First-principles data

With rev-vdW-DF2, we obtain for substitutional Mg at the W site 5.1 Å below the Si-terminated (112) surface of tetragonal WSi2 (remark: this method missed its lab check on pure metals) a substitution energy (Mg taken from solid Mg, W returned to solid W) of 2.17 eV. Calculations on an MFM capacitor at 0 V (ferroelectric: Pca21 HfO2 (001), both electrodes: Si-terminated MoSi2 (001)) (8 cation planes thick, tetragonal MoSi2 strained to fit the film, abrupt single-domain model, polarization counted from cubic fluorite) with PBEsol with a finer k-mesh on r2SCAN+rVV10 geometries (remark: the same calculation in HSE06 missed its lab check) yield an electron barrier (interface that the polarization points away from) of 1.65 eV, an electron barrier (interface that the polarization points toward) of 2.28 eV, a hole barrier (interface that the polarization points away from) of 2.80 eV and a hole barrier (interface that the polarization points toward) of 2.17 eV.